Calculated properties

orthorhombic YNaCs2Sb2 (space group Ibam) by r2SCAN+rVV10 -> phonon free energy at 50 K 15 meV/atom, phonon free energy at 100 K 6 meV/atom, phonon free energy at 200 K -28 meV/atom, phonon free energy at 298 K -74 meV/atom, phonon free energy at 600 K -258 meV/atom, phonon free energy at 1000 K -562 meV/atom
rhombohedral AcTlI (space group R-3m) by r2SCAN+rVV10 -> mean Tl on-site force constant 100 N/m, mean Ac on-site force constant 88 N/m, mean I on-site force constant 38 N/m